Computed values

At the MACE-MPA-0+D3(BJ) (machine-learned potential) level, the point defect Cu_Ni in Ni2ScB [P3212, #153] (1/18 substitution) shows a substitution energy of 0.80 eV.

At the r2SCAN+SOC level, the point defect Nb_Ti in TiNi [Pnma, #62] (1/16 substitution) (remark: doubtful: it includes the strain energy of another functional's geometry) shows a substitution energy of 0.62 eV.

According to AM05, In substituting for Bi in Ba3BiO [Pm-3m] (1 in 8) (remark: doubtful: it includes the strain energy of another functional's geometry) has a substitution energy of 0.81 eV.

At the HSE level, vanadium on the Si site in γ-pentaniobium trisilicide (1/12 substitution) shows a substitution energy of 2.39 eV.

At the r2SCAN+rVV10 level, the point defect Ir_Rh in Cu4RhTa [F-43m, #216] (1/4 substitution) shows a substitution energy of -0.09 eV.

At the PET-MAD-S 1.6+D3(BJ) (machine-learned potential) level, the point defect Sb_Te (site 2 of 3) in Cd3SeTe2 [P-4m2, #115] (1/8 substitution) shows a substitution energy of 1.53 eV.

According to HSE, the point defect Pb_Y in M'-yttrium tantalate (1/4 substitution) (remark: doubtful: it includes the strain energy of another functional's geometry) has a substitution energy of 8.73 eV.

According to GGA-PBEsol, Ge substituting for Mn in B2 NiMn [Pm-3m] (1 in 16) has a substitution energy of -0.89 eV.

At the r2SCAN+rVV10 level, the point defect As_N (next to 3 Sc and 3 Zr) in Zr5Sc3N8 [R-3m, #166] (1/16 substitution) shows a substitution energy of 4.65 eV.

According to r2SCAN+rVV10, the point defect Rh_Cr in Cu3Au-type Pt3Cr (1/8 substitution) (remark: doubtful) has a substitution energy of 1.49 eV.

At the MACE-MPA-0 (machine-learned potential) level, Se substituting for P (site 1 of 2) in GaAlPSb [Pm] (1 in 8) shows a substitution energy of 0.01 eV.

At the DFT-LDA level, the point defect Ta_Pb in B1 lead telluride (1/16 substitution) (remark: doubtful: it includes the strain energy of another functional's geometry) shows a substitution energy of 2.86 eV.

At the optB86b-vdW level, the point defect Y_W in wolframite-type magnesium tungstate (1/8 substitution) (remark: doubtful: it includes the strain energy of another functional's geometry) shows a substitution energy of 3.99 eV.

At the HSE level, the point defect Ti_V in LuVO4 (lutetium orthovanadate) [Cmcm, #63] (1/6 substitution) (remark: doubtful: it includes the strain energy of another functional's geometry) shows a substitution energy of 1.84 eV.

At the r²SCAN level, the point defect Y_Sc in wolframite-type scandium niobate (1/4 substitution) shows a substitution energy of -0.17 eV.

According to PET-OMAD-S (machine-learned potential), the point defect W_Re in ReSTe [F-43m, #216] (1/16 substitution) has a substitution energy of -0.45 eV.